DFT results

- GeTiO3 [#148]: LDA calculated band gap 1.06 eV
- CuAs2(100) surface [#58], 9.5-Å-thick slab: GGA-PBE calculated band gap 0.00 eV
- GeSb2Se4 [#160], isolated sheet, 1 monolayer: HSE calculated band gap 0.30 eV
- Mg2CaCl6, isolated sheet: r²SCAN calculated band gap 6.22 eV
- ordered Hf0.5Zr0.5O2 [#59]: HSE06@PBE calculated band gap 6.25 eV
- ordered Sn0.5Ge0.5O2(001) surface [#14], 10.2-Å-thick slab: HSE calculated band gap 2.58 eV
- ordered Mg0.5Zn0.5Cl2 [#2]: PBE0 calculated band gap 6.69 eV
- Ga2AlPAs2(11-20) surface [#156], 4.0-Å-thick slab: PBE+D3(BJ) calculated band gap 1.89 eV